First-principles data

crystal	space group	system	functional	remark	result
the gas-phase ligand exchange Ta(C2H5)(CH3)3Cl + Zn(C2H5)2 → Ta(C2H5)2(CH3)3 + Zn(C2H5)Cl	-	-	r2SCAN-D4//ωB97X-D3(BJ)	not checked against measurements	ΔH_rxn at 298 K 26.6 kJ/mol
a single Sb adatom on Rh(111)	-	-	DFT-PBEsol	-	shortest distance to an Rh atom at the transition state of the lowest-barrier hop 2.50 angstrom; saddle-point height over the outermost atom of the clean surface, lowest-energy hopping path 2.06 angstrom; q_Bader(TS), lowest-barrier hop 0.44 e; magnitude of the Hirshfeld atomic spin population N↑ − N↓ of the adatom at the easiest hop's saddle point 0.00 μ_B
(110) surface of tungsten, initially bare, with 14.2 fluorine atoms added per square nanometer	-	recoil ejection of F from the surface, T = 0 K, cell area A = 0.85 nm², E_recoil = 5.66 eV, outward and ⊥ surface, outermost F bound to 2 substrate W atoms, single trajectory	r2SCAN molecular dynamics	-	peak magnitude of the restoring force acting on the F recoil 3.32 eV/Å; upward shift of the fluorine atom where the force is largest 0.54 angstrom; polar ejection angle θ as the F clears the surface 4 deg; E∥ of F as it clears the surface 0.00 eV; substrate kinetic energy as the fluorine atom escapes from the surface 0.15 eV; Δr_max of the slab atoms as the ejected F comes clear 0.13 angstrom
diamond (C)	-	complex formed by a native C interstitial and a native C interstitial (Cᵢ–Cᵢ), charge 0, C1 symmetry, local vibrational mode: the 4th highest of 5 found about its light atoms, mainly a stretch of C-C	DFT-r2SCAN	the defect has a further local mode, which wasn't calculated	change in harmonic wavenumber when both of the defect's carbon-12 atoms are replaced by carbon-13 -31.2 cm⁻¹; change in harmonic wavenumber when one carbon-12 atom 1.38 Å from the defect's carbon is replaced by carbon-13 -29.3 cm⁻¹
fluorinated m-HfO₂(1̄11) with 18.3 F/nm²	-	reaction HfH2* + F* + H2(g) → HfH3* + HF(g) at a top Hf atom (originally bonded to 6 F; already out on the surface, 6.3 Å from its lattice site), with surface reconstruction, 1.31 nm² surface cell	r2SCAN+rVV10	not checked against measurements; includes a rearrangement of the surface; the surface has many rebuilt forms, and lower ones may exist; the surface is metastable, as it has a lower form	reaction energy of the ligand's uptake 1.79 eV
non-crystalline In–Ga–Zn oxide with [In]:[Ga]:[Zn] = 1:3:2	-	Ga atom (bonded to 4 O at 1.82 to 1.89 Å) (the lower in coupling of 2 such), defect-free quenched configuration #8	LAK on r2SCAN geometries	such values missed their lab check; a learned potential made the glass; the sign means little, as η is near 1	C_Q(⁷¹Ga) -21.5 MHz
hafnium oxide (HfO₂)	-	recoiling O atom, monoclinic (baddeleyite), β = 99° with a < b < c, 3-coordinated by Hf, N = 192, T = 0 K, recoil direction d = [-0.48 0.21 1], 46° from the direction to a bonded neighbour, 1.1 Å miss distance from the O atom 2.5 Å ahead	r2SCAN molecular dynamics	the pseudopotentials are a few % off in the closest collision	maximum displacement of the primary knock-on atom after a recoil of 81 eV 4.51 angstrom; maximum displacement of the primary knock-on atom after a recoil of 88.7 eV 5.01 angstrom
hydroxylated α-cristobalite SiO₂(101) (single silanols, 4.9 OH/nm²)	-	band of the O-H stretch of OH bonded to Si (one mode per cell) at the reacting site after the step O-SiMe3* + SiH2Cl2 → O-SiH2Cl* + SiMe3Cl (earlier: SiMe3(NMe2) binds at O-H and loses NMe2 as HNMe2), supercell cross-section 1.6 nm²	DFT-PBEsol	not checked against measurements; the product may have lower forms; rough, from few k-points	sum of the two in-plane components of the infrared intensity per cell 51 km/mol
isolated Xe atom on a suspended pristine bilayer of hexagonal SiO₂	-	in its energy well inside the pore	r2SCAN+rVV10	-	pore dilation, mean in-plane movement of the nearest O atoms away from the guest 0.05 angstrom; pore dilation, mean in-plane movement of the nearest Si atoms away from the guest 0.03 angstrom
oxygen interstitial (O_i) in amorphous Ga-Zn oxide with Ga:Zn = 1:2	-	site whose charge-0 minimum is a peroxide ion, with neighbours Zn (1.96 Å), Ga (1.98 Å) for one O and Ga (1.89 Å), Zn (2.08 Å) for its partner O	HSE06 (relaxed in HSE06)	a learned potential made the glass; not checked against measurements, and a related check on crystals missed; the RPA puts such levels lower in energy; one site in one model	(-2/0) thermodynamic transition level below the conduction band edge 1.66 eV
SnF₄ surface with (001) orientation	-	reaction Sn* + 4 F* + CH3SH(g) → Sn vacancy + SnF3(SCH3)(g) + HF(g) at a top Sn atom (originally bonded to 6 F), 1.65 nm^2 surface supercell	RPBE//r2SCAN+rVV10	r2SCAN+rVV10 missed its lab check on which materials etch	overall reaction energy, normalized per atom removed 1.15 eV
HfSiO4	I41/amd	Y on Hf's site next to Y on Hf's site, charge 0, spin 1, about C2h symmetry, nucleus: Y with 8 O at 2.13 to 2.45 Å, part of the defect, 2.35 Å from the atom with the most spin, mean of 2 alike	DFT-HSE06	-	net spin within the atom's Voronoi cell -0.010 electrons; net s-electron spin within the atom's projector augmented-wave sphere -0.001 electrons; p-projected spin magnetization within the atom's PAW sphere -0.007 electrons; d contribution to the site's PAW-sphere spin magnetisation -0.012 electrons; atomic f spin population ρf (PAW sphere) -0.001 electrons
bare CoSi2(111), ending in a Si-Co-Si trilayer	-	ordered monolayer of the carboxylic acid C11H5F17O2 (R-COOH → RCOO* + ½ H2, R = 1H,1H,2H,2H-perfluorodecyl)	rev-vdW-DF2	this kind of calculation missed its lab check	most favourable monolayer density in terms of energy per molecule (of 2.34, 2.73 and 3.28) 3.28 molecules/nm²
BN	F4̄3m, #216	H at an interstitial site (Hᵢ), overall spin moment 0 μB when the defect charge is +1, 1 μB when it is 0	DFT-HSE06	such barriers missed their lab check, and real ones can be far lower	activation barrier for capture of an electron at charge +1, Marcus model 0.28 eV
Si4O5N2 on Si(001)	-	Si atom (bonded to 3 O at 1.59 to 1.84 Å and 1 N at 1.67 Å; 2.8 Å from the defect's centre; 2.2 Å into the amorphous Si4O5N2 from the interface) at an O vacancy (charge +1; spin moment 1 μB; 4.7 Å into the amorphous Si4O5N2 from the interface) in a stack	PBEsol ΔSCF on HSE06 geometries	atoms' shifts narrowly missed their lab check; one small model of the interface; the mean of any spin-split line; atoms move off their sites; a bond of the stack has broken; the frozen core made Si's shifts 12% too large in test molecules	Si 2p core-level shift relative to the same atom in the defect-free structure 0.75 eV
gaseous SbH2(NH2)	-	name: amidodihydridoantimony	G0W0@ωB97X-D3(BJ)//ωB97X-D3(BJ)	-	IE of occupied level 1, numbered from the top with degenerate levels merged 9.7 eV
bare (001) surface of the monoclinic polymorph of WO₃	-	ordered monolayer of the phosphonic acid C11H23O3P (R-PO(OH)2 → RPO3H* + H*, R = undec-10-enyl, H* on a surface anion)	r2SCAN+rVV10 on rev-vdW-DF2 geometries	this kind of calculation missed its lab check; at one density or more, protons moved, so the layer isn't quite the equation's product	grafting density σ with the lower energy per molecule (tested at 1.84 and 3.69) 1.84 molecules/nm²
layered hexagonal (held flat) AlN with O on 6.25% of anion sites and compensating vacancies on 2.08% of cation sites	-	clamped to the wurtzite phase's (0001) plane at 0% biaxial strain, Al47N45O3 cell	HSE06 on r2SCAN+rVV10 geometries	not checked against measurements	energy relative to the wz film 402.0 meV per formula unit
reaction 1/2 [NiCl2]2(g) + chd(g) → Ni(s) + C6H6(g) + 2 HCl(g)	-	chd: 1,3-cyclohexadiene	ωB97M-V with measured sublimation enthalpies	this method missed its lab check	enthalpy of reaction at 298 K -0.81 eV
non-crystalline In–Ga–Zn oxide with [In]:[Ga]:[Zn] = 2:1:3	-	Ga atom (neighbours O at 1.81, 1.82, 1.83 and 2.00 Å; nearest metal In at 2.96 Å; 2.51 Å from the defect) at interstitial H (charge +1; as a hydroxyl; nearest metals Zn at 2.3 Å, Ga at 2.5 Å, Ga at 2.6 Å, In at 2.6 Å and In at 2.9 Å)	r2SCAN ΔSCF	not checked against measurements; a learned potential made the glass; without the cell's charged background, about 0.2 eV higher per unit of positive charge	XPS chemical shift ΔEb of the Ga 2p level relative to its mean in the defect-free film -0.16 eV
rutile TiO₂	-	Co-on-Ti substitution (Co_Ti), charge 0, spin 1/2, about C1 symmetry, nucleus: O with 3 Ti at 1.92 to 2.01 Å, 4.05 Å from the atom with the most spin	r2SCAN on HSE06 geometries	a lower, rearranged state exists; in a test radical the isotropic part was over 25% off the all-electron value	isotropic hyperfine interaction with the oxygen-17 nucleus -0.74 MHz; ¹⁷O anisotropic HFCC A_aniso (A∥ = A_iso + 2A_aniso) -0.81 MHz
2-ML-thick Ni film grown pseudomorphically on Ru(0001)	-	-	DFT-PBEsol	the added element's arrangement is assumed	d-band center position of Ni in the first atomic layer, with EF as zero -1.21 eV
Sc impurity at the coincidence interface of (111)-oriented Cu and (0001)-oriented Ru	-	one solute atom per 0.72 nm², with Ru strained -2.7% and -2.7% to fit a 13:12 surface-cell match at 16.1° rotation	DFT-r2SCAN	not checked against measurements; an idealized interface, with no sites tried inside the Ru; the conductor would break within itself first	energy change on moving the solute from a substitutional site in bulk copper to the ruthenium fracture surface (negative if bound) -1.07 eV
rhombohedral BaTiO3	R3m	Y on Ba's site	DFT-r2SCAN	-	net atomic charge of Y from Bader analysis, defect charge state +1 2.27 e
corundum (Al₂O₃)	-	complex formed by a Ge-on-Al substitution and a Si-on-Al substitution (Ge_Al–Si_Al), charge -1, spin 1/2, about C3 symmetry, nucleus: O with 4 Al at 1.87 to 1.99 Å, 2.81 Å from the atom with the most spin, mean of 3 alike	r2SCAN on HSE06 geometries	this charge is never the stable one	CQ(¹⁷O) 2.37 MHz; net spin within the atom's Voronoi cell 0.053 electrons
non-crystalline In–Ga–Zn oxide with [In]:[Ga]:[Zn] = 1:1:2	-	Zn atom (bonded to 5 O; to 4 O without the defect; 4.00 Å from the defect) at an O vacancy with one H 3.1 Å away (charge -1; as H on metal; the missing O was bonded to 1 In, 1 Ga and 2 Zn; the metals nearest to the vacant site are In at 1.7 Å, In at 2.1 Å, Zn at 2.2 Å, Ga at 2.7 Å and Zn at 3.2 Å)	LAK on r2SCAN geometries	such values missed their lab check; a learned potential made the glass; metals trap two of the electrons, and in HSE06 such forms are almost never as stable as charge +1; includes a lasting rearrangement of the glass	⁶⁷Zn quadrupolar coupling constant C_Q 34.4 MHz
wurtzite GaN	P63mc	Mn on Ga's site next to O on N's site, charge 0, spin 5/2, about Cs symmetry, nucleus: Ga with 4 N at 1.90 to 1.96 Å, 3.19 Å from the atom with the most spin, mean of 2 alike	DFT-HSE06	-	⁶⁹Ga quadrupolar coupling constant CQ -11.4 MHz; EFG asymmetry parameter η 0.59; net spin within the atom's Voronoi cell 0.010 electrons; net s-electron spin within the atom's projector augmented-wave sphere 0.002 electrons; p-projected spin magnetization within the atom's PAW sphere 0.003 electrons; d contribution to the site's PAW-sphere spin magnetisation 0.003 electrons
non-crystalline In–Ga–Zn oxide with [In]:[Ga]:[Zn] = 2:1:1	-	O atom (bonded to 3 In; to 4 In without the defect; 2.80 Å from the defect) at an O vacancy (charge +2; the missing O was bonded to 2 In and 1 Ga; nearest metals In at 2.0 Å, In at 2.3 Å, Ga at 2.5 Å, In at 3.1 Å and In at 3.4 Å)	LAK on r2SCAN geometries	such values missed their lab check; a learned potential made the glass; includes a lasting rearrangement of the glass	¹⁷O C_Q 3.53 MHz
W–N bond cleavage in WO₂(OH)-NHWO₂OH (a cluster model of an oxidized tungsten nitride surface) by OH⁻ in aqueous solution	-	3 additional explicit water molecules, 1 M etchant, hydrolysis	ωB97M-V/C-PCM//B3LYP-D4	this method missed its lab check; the change with temperature is unreliable; the metal has fewer neighbors than in many solids, so may react far more easily than its film; the metal may hold too few waters; ωB97M-V's barriers on metals are below measured ones; forms with a further bridge, which can be much lower, were left out	base-10 logarithm of the per-bond Eyring rate in s⁻¹ at 80 °C and an etchant concentration of 1 mol L⁻¹ 11.3
SiO₂/4H-SiC(11̄00)	-	Si atom (bonded to 2 O at 1.63 to 1.69 Å and 1 C at 2.15 Å; 2.6 Å from the defect's centre; 1.5 Å into the amorphous SiO2 from the interface) at interstitial C (charge 0; 0.9 Å into the 4H-SiC from the interface) in a stack	r2SCAN ΔSCF on HSE06 geometries	atoms' shifts narrowly missed their lab check; one small model of the interface; includes a wider rearrangement of the stack; atoms move off their sites; the frozen core made Si's shifts 12% too large in test molecules; includes this model's interface dipole	Si 2p core-level shift relative to the mean binding energy inside defect-free 4H-SiC -0.10 eV
bixbyite In₂O₃	-	F at an interstitial site (Fᵢ), overall spin moment 1 μB when the defect charge is 0, 0 μB when it is -1	HISS	this method missed its lab check	(-1/0) thermodynamic transition level above the valence band edge 1.53 eV; (-1/0) thermodynamic transition level below the conduction band edge 2.01 eV
bare tetragonal W2N(001), of the β-Mo2N type	-	ordered monolayer of the amine C6H7N (R-NH2 → RNH2*, R = phenyl), 3.64 molecules per nm², 2 per cell	optB88-vdW on rev-vdW-DF2 geometries	not checked against measurements; the uncoated surface has a lower, rebuilt form; a ring has leant over, and binds through its carbons	ΔE_rxn per molecule (vs uncoated surface + gas, negative if favourable) -2.01 eV